With DFT-HSE06, we obtain for Ca and Ge co-doped wurtzite GaN (25% and 25% of cation sites, respectively) (stress-free, one quasi-random Ga24Ca12Ge12N48 cell) (remark: not checked against measurements) an electromechanical coupling coefficient k_t² of 4.2 %.

Calculations on the Al + Mn system (two neutral atoms in free space) (lowest electronic state found, head-on collision, by centre-of-mass energy) with scalar-relativistic ωB97M-V (remark: not checked against measurements) yield a r_min(E = 1000 eV) of 0.4352 Å and a r_min(E = 3000 eV) of 0.2867 Å.

With DFT-r2SCAN, we obtain for interstitial Mo in amorphous Ru80P20 (relaxed from the largest voids, mean over sites) (remark: this method missed its lab check; a learned potential made the glass; single hops understate the barrier to diffusion) a lowest single-hop migration barrier of 1.47 eV.

Calculations on the gas-phase reaction between CoCl2 and SiH3 yielding CoCl and SiH3Cl by abstraction with PW6B95-D3(BJ)//ωB97X-D3(BJ) (remark: the same calculation in ωB97M-V missed its lab check on transition metals' reaction enthalpies) yield a ΔrH(298 K) of -59.8 kJ mol⁻¹.

Calculations on Zr on Si's site next to a vacancy of O in α-quartz SiO2 (space group P3221) (charge +1, spin 1/2, about C1 symmetry, nucleus: Zr with 3 O at 1.89 Å, part of the defect, 3.03 Å from the atom with the most spin) with DFT-HSE06 (remark: this charge is never the stable one) yield an atomic f spin population ρf (PAW sphere) of 0.001 electrons.

With DFT-r2SCAN, we obtain for Cr on Ga's site in wurtzite GaN (space group P63mc) a Cr local moment for q = 0 (PAW sphere) of 2.52 μ_B.

Calculations on the reaction SiH2I2 → SiH2I* + I* on bare TiN(100) surface (1.16 nm² cell, gas at 10 Pa) with transition-state theory on rev-vdW-DF2//r²SCAN+rVV10 (remark: this method missed its lab check on sticking probabilities; no saddle was found) yield a log10 of the site-normalised forward rate (s⁻¹) at 250 °C, reverse step neglected of 4.1.

Calculations on one potassium atom on an unsupported 1H-MoSe2 monolayer with a pair of selenium vacancies stacked directly above one another in the two faces with r²SCAN+rVV10 (remark: not checked against measurements; the highest hop lies on one face, not in the crossing; assumes that the spin changes freely) yield an Eb for penetration through the sheet, from the landing site of 4.84 eV.